DFT results

monoclinic potassium thulium oxide K3TmO3 (C2/m, no. 12); the learned potential PET-OMat; E(lowest other structure found) − E(crystal) from an ML potential at its own optimized geometries -50 meV atom⁻¹
tetragonal BCsF6Rb2 (P-4m2, no. 115); the learned potential PET-MAD; E(lowest other structure found) − E(crystal) from an ML potential at its own optimized geometries -55 meV atom⁻¹
monoclinic barium bismuth oxide Ba2Bi4O9 (Cm, no. 8); the learned potential PET-MAD; E(lowest other structure found) − E(crystal) from an ML potential at its own optimized geometries -46 meV atom⁻¹
Mn5O8 (C2/m); the learned potential PET-OMATPES; E(lowest other structure found) − E(crystal) from an ML potential at its own optimized geometries 73 meV atom⁻¹
tetragonal lithium samarium oxide LiSmO2 (P4/mmm, no. 123); the learned potential PET-OMat; E(lowest other structure found) − E(crystal) from an ML potential at its own optimized geometries -150 meV atom⁻¹
Ce3Fe2O9 (P4/mmm); the learned potential PET-OMATPES; E(lowest other structure found) − E(crystal) from an ML potential at its own optimized geometries 65 meV atom⁻¹
trigonal strontium manganese oxide SrMn5O6 (P31m, no. 157); the learned potential PET-OMATPES; E(lowest other structure found) − E(crystal) from an ML potential at its own optimized geometries 23 meV atom⁻¹
tetragonal Gd-Au-Al compound GdAuAl3 (I4mm, no. 107); the learned potential PET-OMATPES; E(lowest other structure found) − E(crystal) from an ML potential at its own optimized geometries 126 meV atom⁻¹
Li2EuPb (Fm-3m); the learned potential PET-OMATPES; E(lowest other structure found) − E(crystal) from an ML potential at its own optimized geometries 28 meV atom⁻¹
tetragonal Ti-Ta-Re compound TiTaRe (I4mm, no. 107); the learned potential PET-MAD; E(lowest other structure found) − E(crystal) from an ML potential at its own optimized geometries -10 meV atom⁻¹
hexagonal lutetium vanadium boride LuVB4 (P6/mmm, no. 191); the learned potential PET-OMATPES; E(lowest other structure found) − E(crystal) from an ML potential at its own optimized geometries 60 meV atom⁻¹